At the r²SCAN+rVV10 level, Sr2SnGeSe4 (No. 10) shows a linear pressure coefficient of Eg of -18.6 meV/GPa, a theoretical hydrostatic deformation potential of the gap (dE_g/dlnV) of 0.97 eV, a theoretical hydrostatic deformation potential of the lowest direct gap (dE/d ln V) of 0.97 eV and a bulk modulus of elasticity of 52.1 GPa.
According to DFT (r2SCAN), Na3Al(PO4)2 (C2/m) has a linear pressure coefficient of Eg of 71.5 meV/GPa, a theoretical hydrostatic deformation potential of the gap (dE_g/dlnV) of -6.65 eV, a theoretical hydrostatic deformation potential of the lowest direct gap (dE/d ln V) of -6.88 eV and a bulk modulus of elasticity of 93.1 GPa.
At the r²SCAN+rVV10 level, C5H8N2 (No. 14) shows a linear pressure coefficient of Eg of -93.6 meV/GPa, a theoretical hydrostatic deformation potential of the gap (dE_g/dlnV) of 1.05 eV, a theoretical hydrostatic deformation potential of the lowest direct gap (dE/d ln V) of 0.65 eV and a bulk modulus of elasticity of 11.2 GPa.
At the r²SCAN+U+rVV10 level, CoMn3O8 (No. 166) shows a linear pressure coefficient of Eg of -38.7 meV/GPa, a theoretical hydrostatic deformation potential of the gap (dE_g/dlnV) of 1.78 eV, a theoretical hydrostatic deformation potential of the lowest direct gap (dE/d ln V) of 1.82 eV, a volume scaling exponent of the magnetic moment of 0.14 and a bulk modulus of elasticity of 45.9 GPa.
At the DFT (r2SCAN) level, alpha-PbO2-type zinc difluoride shows a linear pressure coefficient of Eg of 14.6 meV/GPa, a theoretical hydrostatic deformation potential of the gap (dE_g/dlnV) of -1.61 eV, a theoretical hydrostatic deformation potential of the lowest direct gap (dE/d ln V) of -1.56 eV and a bulk modulus of elasticity of 110 GPa. Experimentally, ZnF2 (rutile, P42/mnm) has a bulk modulus of 105.15 GPa (296 K, adiabatic, Hill average from single-crystal elastic constants, ultrasonic pulse).
At the DFT (r2SCAN) level, Na5Eu4Si4O16F (No. 82) shows a linear pressure coefficient of Eg of 13.4 meV/GPa, a theoretical hydrostatic deformation potential of the gap (dE_g/dlnV) of -1.39 eV, a volume scaling exponent of the magnetic moment of 0.17 and a bulk modulus of elasticity of 104 GPa.
At the r²SCAN+rVV10 level, MgAl2Cl8 (magnesium tetrachloroaluminate) (No. 15) shows a linear pressure coefficient of Eg of 13.5 meV/GPa, a theoretical hydrostatic deformation potential of the gap (dE_g/dlnV) of -0.14 eV, a theoretical hydrostatic deformation potential of the lowest direct gap (dE/d ln V) of 0.23 eV and a bulk modulus of elasticity of 10.7 GPa.
At the r²SCAN+rVV10 level, BaCa2SbP (No. 99) shows a linear pressure coefficient of Eg of -36.0 meV/GPa, a theoretical hydrostatic deformation potential of the gap (dE_g/dlnV) of 0.99 eV, a theoretical hydrostatic deformation potential of the lowest direct gap (dE/d ln V) of 1.52 eV and a bulk modulus of elasticity of 27.7 GPa.
According to r²SCAN+rVV10, C2H6NaO3PSe (No. 14) has a linear pressure coefficient of Eg of -176 meV/GPa, a theoretical hydrostatic deformation potential of the gap (dE_g/dlnV) of 1.42 eV, a theoretical hydrostatic deformation potential of the lowest direct gap (dE/d ln V) of 1.42 eV and a bulk modulus of elasticity of 8.1 GPa.
At the DFT (r2SCAN) level, In2Ru2O7 (No. 227) shows a linear pressure coefficient of Eg of -2.9 meV/GPa, a theoretical hydrostatic deformation potential of the gap (dE_g/dlnV) of 0.61 eV, a theoretical hydrostatic deformation potential of the lowest direct gap (dE/d ln V) of 0.69 eV, a volume scaling exponent of the magnetic moment of 0.19 and a bulk modulus of elasticity of 210 GPa.
At the r²SCAN+rVV10 level, Cs2RbPaSe4 (No. 10) shows a linear pressure coefficient of Eg of 22.2 meV/GPa, a theoretical hydrostatic deformation potential of the gap (dE_g/dlnV) of -0.58 eV, a theoretical hydrostatic deformation potential of the lowest direct gap (dE/d ln V) of -0.43 eV and a bulk modulus of elasticity of 26.1 GPa.
According to r²SCAN+U, Sc2Ti4O9 (No. 9) has a linear pressure coefficient of Eg of -15.8 meV/GPa, a theoretical hydrostatic deformation potential of the gap (dE_g/dlnV) of 3.01 eV, a theoretical hydrostatic deformation potential of the lowest direct gap (dE/d ln V) of 2.92 eV, a volume scaling exponent of the magnetic moment of 0.49 and a bulk modulus of elasticity of 191 GPa.
At the r²SCAN+rVV10 level, BiOS (No. 139) shows a linear pressure coefficient of Eg of -14.3 meV/GPa, a theoretical hydrostatic deformation potential of the gap (dE_g/dlnV) of 1.18 eV, a theoretical hydrostatic deformation potential of the lowest direct gap (dE/d ln V) of -2.63 eV and a bulk modulus of elasticity of 82.4 GPa.
According to r²SCAN+rVV10, C10H15N5O2 (P-1) has a linear pressure coefficient of Eg of -137 meV/GPa, a theoretical hydrostatic deformation potential of the gap (dE_g/dlnV) of 1.58 eV, a theoretical hydrostatic deformation potential of the lowest direct gap (dE/d ln V) of 1.57 eV and a bulk modulus of elasticity of 11.6 GPa.
At the DFT (r2SCAN) level, YBi2O4Cl (P4/mmm) shows a linear pressure coefficient of Eg of -19.4 meV/GPa, a theoretical hydrostatic deformation potential of the gap (dE_g/dlnV) of 1.35 eV, a theoretical hydrostatic deformation potential of the lowest direct gap (dE/d ln V) of 2.19 eV and a bulk modulus of elasticity of 69.7 GPa.
At the r²SCAN+rVV10 level, C5H7CdCl2N3O3 (No. 2) shows a linear pressure coefficient of Eg of -119 meV/GPa, a theoretical hydrostatic deformation potential of the gap (dE_g/dlnV) of 2.05 eV, a theoretical hydrostatic deformation potential of the lowest direct gap (dE/d ln V) of 1.96 eV and a bulk modulus of elasticity of 17.3 GPa.
At the DFT (r2SCAN) level, SrPt4P6 (No. 15) shows a linear pressure coefficient of Eg of 1.0 meV/GPa, a theoretical hydrostatic deformation potential of the gap (dE_g/dlnV) of -0.15 eV, a theoretical hydrostatic deformation potential of the lowest direct gap (dE/d ln V) of -0.94 eV and a bulk modulus of elasticity of 154 GPa.
According to r²SCAN+rVV10, β-hafnium nitride bromide has a linear pressure coefficient of Eg of -42.2 meV/GPa, a theoretical hydrostatic deformation potential of the gap (dE_g/dlnV) of 1.82 eV, a theoretical hydrostatic deformation potential of the lowest direct gap (dE/d ln V) of -0.59 eV and a bulk modulus of elasticity of 43.0 GPa.
According to r²SCAN+rVV10, Pd2GeO6 (No. 12) has a linear pressure coefficient of Eg of -13.5 meV/GPa, a theoretical hydrostatic deformation potential of the gap (dE_g/dlnV) of 0.69 eV, a theoretical hydrostatic deformation potential of the lowest direct gap (dE/d ln V) of 0.61 eV and a bulk modulus of elasticity of 50.9 GPa.
At the r²SCAN+rVV10 level, C12H10BrNO (No. 2) shows a linear pressure coefficient of Eg of -103 meV/GPa, a theoretical hydrostatic deformation potential of the gap (dE_g/dlnV) of 1.13 eV, a theoretical hydrostatic deformation potential of the lowest direct gap (dE/d ln V) of 1.13 eV and a bulk modulus of elasticity of 10.9 GPa.
According to DFT (r2SCAN), PdSc3O6 (R-3) has a linear pressure coefficient of Eg of -9.4 meV/GPa, a theoretical hydrostatic deformation potential of the gap (dE_g/dlnV) of 1.66 eV, a theoretical hydrostatic deformation potential of the lowest direct gap (dE/d ln V) of 1.98 eV, a volume scaling exponent of the magnetic moment of 0.11 and a bulk modulus of elasticity of 176 GPa.
At the DFT (r2SCAN) level, SrPd3Hf4O12 (No. 204) shows a linear pressure coefficient of Eg of 13.0 meV/GPa, a theoretical hydrostatic deformation potential of the gap (dE_g/dlnV) of -2.81 eV, a theoretical hydrostatic deformation potential of the lowest direct gap (dE/d ln V) of -2.84 eV and a bulk modulus of elasticity of 217 GPa.
At the r²SCAN+U level, Ca2VWO6 (P21/c) shows a linear pressure coefficient of Eg of -19.7 meV/GPa, a theoretical hydrostatic deformation potential of the gap (dE_g/dlnV) of 3.11 eV, a theoretical hydrostatic deformation potential of the lowest direct gap (dE/d ln V) of 3.80 eV, a volume scaling exponent of the magnetic moment of 0.38 and a bulk modulus of elasticity of 158 GPa.
At the DFT (r2SCAN) level, LuTaO4 (lutetium tantalate) (No. 88) shows a linear pressure coefficient of Eg of -3.4 meV/GPa, a theoretical hydrostatic deformation potential of the gap (dE_g/dlnV) of 0.51 eV, a theoretical hydrostatic deformation potential of the lowest direct gap (dE/d ln V) of -0.47 eV and a bulk modulus of elasticity of 150 GPa.